Simulation summary

formula & system & method & remark & Gibbs free energy of the reactant complex relative to the separated reactants at 25 °C [kJ mol⁻¹] & free energy of TS1 (Si–O formation with H transfer) relative to the isolated reactants at 25 °C [kJ mol⁻¹] & G_rel of the 1st intermediate (adduct, T = 25 °C, referenced to separated reactants) [kJ mol⁻¹] & ΔG‡(TS2, H transfer) measured from the separated reactants at 25 °C [kJ mol⁻¹] & second-intermediate free energy referenced to the free reactants (adduct, 25 °C) [kJ mol⁻¹] & relative Gibbs energy of the post-reaction complex (25 °C, separated reactants as zero) [kJ mol⁻¹] \\
\hline
the aqueous cleavage of the Si-N bond of Si(NH2)2-NH in the ring Si(NH2)2NH(SiH2NH) (a cluster model of silicon nitride) by water & 3 further explicit waters, in pure water, associative path & r2SCAN-D4/SMD//B3LYP-D4 & this method missed its lab check & 10.9 & 61.1 & -30.4 & -26.6 & -32.0 & -111.0 \\